Crystal	System	Method	Remark	O 1s BE shift vs. mean O BE of the defect-free film [eV]
amorphous-phase InGaZnO4	O atom (of a hydroxyl; neighbours Ga at 1.94 Å (which has 5 O), Zn at 2.25 Å (5 O), In at 2.39 Å (5 O); H at 0.969 Å; 0.97 Å from the defect) at an O vacancy holding two H (charge +2; as one H on metal and a hydroxyl; the missing O was bonded to 3 In and 1 Zn; nearest metals In at 2.0 Å, In at 2.3 Å, In at 2.4 Å, Zn at 2.4 Å and Zn at 3.0 Å)	r²SCAN ΔSCF	a learned potential made the glass; without the cell's charged background, about 0.2 eV higher per unit of positive charge	1.89